DFT results

r2SCAN+rVV10 run on Pt1 Se10 V2 Zr2 (#156), on the lattice of Zr2Sn2PtSe10 finished: magnetization M = 0.15 μ_B/atom
HSE06 hybrid DFT run on Fe4 Ni3 Pt1 (#5), +1.5% uniaxial strain along [100] finished: magnetization M = 1.87 μ_B/atom
HISS run on Co1 Cu3 Mo4 Nb4 Ti4 (#215) finished: magnetization M = 0.13 μ_B/atom
r2SCAN meta-GGA run on Co3Ni3Pd2 (Pmmm) finished: magnetization M = 1.09 μ_B/atom
GGA-PBEsol run on Cu2 Gd1 (#74), +1.5% biaxial strain in the (001) plane finished: magnetization M = 2.39 μ_B/atom
r2SCAN meta-GGA run on I1 La1 Ni1 O6 (#149) finished: magnetization M = 0.22 μ_B/atom
GGA-PBEsol run on Co1 Ir3 Mn4 (#139) finished: magnetization M = 1.97 μ_B/atom
r2SCAN meta-GGA run on Fe1 Pt2 Zn1 (#47), spins up-up-down finished: magnetization M = 0.29 μ_B/atom
MS-B86bl run on rhombohedral LaFeO3 finished: magnetization M = 0.90 μ_B/atom [experimental value: LaFeO3 (orthorhombic perovskite, Pnma): saturation moment per atom = 0.0088 μB (single crystal, in a saturating field, weak ferromagnetic moment of canted antiferromagnet, bulk)]
HSE06 hybrid DFT run on Co3 Cu5 (#123) finished: magnetization M = 0.75 μ_B/atom
GGA-PBEsol run on Au1 In3 Nd1 (#107), on the lattice of NdCuIn3 finished: magnetization M = 0.70 μ_B/atom
MVS run on Fe9 O10 (#2) (remark: not the ground state) finished: magnetization M = 2.00 μ_B/atom